DFT results

Task: estimate the HSE06 ΔSCF on r2SCAN+rVV10 geometries result for a surface Hf atom (bonded to 6 O, and to N of the adsorbate; 1.4 Å below the adsorbate-free surface's top heavy atom) beside intact adsorbed Zr(NMe2)4 on a-HfO2 with OH coverage of 6.7 nm⁻² (at a coverage of 0.84/nm²) (remark: its lab check passed, but had no case like this; one small patch, and a learned potential made the glass; at best metastable, as a reacted form is lower; a bond of the surface opens; less sure for a transition metal in a compound).
Answer: XPS chemical shift of Hf 4f7/2 from the substrate component 0.63 eV

Task: estimate the HSE06-D3(BJ)//r2SCAN+rVV10 with a CCSD(T) cluster correction result for the etch step (*O)SiF3 + CF4(g) → *OCF3 + SiF4(g) (CF4 breaking the last Si-O back bond; once the site has reacted with 1 HF) on a-SiO2 with F at an areal density of 4.1 × 10¹⁴ cm⁻² (initial d(Si-F) = 1.56, 1.57, 1.57 Å and d(Si-O) = 1.61 Å at the reacting Si, 1.61 Å bond broken, cell area 1.45 nm²) (remark: not checked against measurements; one patch of a glass that a learned potential made; one site of one small amorphous model; the surface is metastable, as it has a lower form).
Answer: energy of adsorption before reaction (negative = favourable) -0.12 eV, reaction energy from separated reactants to separated products 0.07 eV, reaction energy ΔEr (free reactants to adsorbed products, desorption excluded) -0.22 eV and energy required to desorb the volatile reaction product 0.29 eV

Q: What does r2SCAN+rVV10 give for the etch step (*Si)3Si(CH3) + H2O(g) → (*Si)2Si(CH3)(OH) + *SiH (H2O breaking the Si-Si back bond) on CH3-functionalized silicon (111) with a single Si-CH3 bond at each outermost atom (A_cell = 1.15 nm²)?
A: The Si-O distance at the transition state (a bond that the reaction forms) is 1.85 Å, the Si-H distance at the transition state (a bond that the reaction forms) is 1.81 Å, the scissile O–H bond length in the transition structure is 1.10 Å, the scissile Si–Si bond length in the transition-state geometry is 3.16 Å and the TS imaginary frequency (lower bound) is 444 cm^-1.

Q: What does optB88-vdW//r2SCAN+rVV10 give for an inhibitor layer of hexafluoroacetylacetone (enol) (bound by Hhfac → C5HO2F6* + ½ H2) on clean ruthenium (0001) surface (in-plane cell area 1.57 nm²) (remark: r2SCAN+rVV10 missed its lab check on layers' densities and losses)?
A: The saturation coverage θ_sat (filled until no sites remain or further molecules gain over 2.0 eV less than the first) is 2.5 molecules per nm².

Q: What does r2SCAN+rVV10 give for GaEt3 adsorbed on bare amorphous InGaZnO4 (coverage 0.86 per nm², reacted: split into GaC4H10 (on O) and C2H5 (on Ga), 1 Ga-C bond opened) (remark: not checked against measurements; one small patch, and a learned potential made the glass; other products may be lower)?
A: The adsorption energy with surface reaction, referenced to the gas-phase molecule (exothermic negative) is -2.92 eV.

Task: estimate the r2SCAN+rVV10 result for the reaction HfCl4 → HfCl3* + Cl* at a full inhibitor layer of bis(dimethylamino)dimethylsilane (bound by SiMe2(NMe2)2 → SiC6H17N2* + ½ H2; 2.0 per nm²) on clean molybdenum (110) surface (in-plane cell area 1.54 nm²) (remark: the inhibitors move aside, over an unknown barrier).
Answer: reacting Hf···Cl separation at the transition state 2.98 Å and reacting Cl···Mo separation at the transition state 3.79 Å

Task: estimate the r2SCAN (VASP) result for interstitial Cu at the intrinsic stacking fault on (111) in AlP in F-43m (charge +1, relative to its lowest site in the bulk on the polar fault's lower-energy side) (remark: not checked against measurements; uncertain by about 0.005 eV from the potential step across the fault).
Answer: defect site energy at a distance of 5.2 Å from the central plane of the fault in the cation-face direction (coordination: 4 P) -0.002 eV, site energy at 10.7 Å from the fault center toward the anion face, next to 4 P 0.070 eV and site energy at 11.4 Å from the fault center toward the anion face, next to 4 Al and 3 P 0.714 eV

Q: What does ωB97M-V//ωB97X-D3(BJ) give for the gas-phase electron-impact dissociative ionization HF + e⁻ → F⁺ + H + 2e⁻ (remark: not checked against measurements)?
A: The Eth (thermochemical, 0 K) is 23.18 eV.